First-principles data

With HSE06, we obtain for TaWSe2Te2 in P3m1 (+0.5% biaxial strain in the (0001) plane) a density of states within about 0.2 eV of the Fermi level of 0.385 states/eV per atom.
Calculations on W2VSi2Ge in Cmmm with r2SCAN yield a volume of 14 Å³/atom.
With rVV10, we obtain for InSe in C2/m (+1.5% biaxial strain in the (100) plane, other dimensions held) (remark: doubtful: it relaxed to a cell whose proportions differ from the given one's by over 8%) a lowest optical phonon at the zone centre (negative if imaginary) of 51.80 cm⁻¹.
Calculations on ZnSnAs2 in P-4m2 with PBEsol (remark: without LO-TO splitting) yield a top optical phonon of 237 cm-1.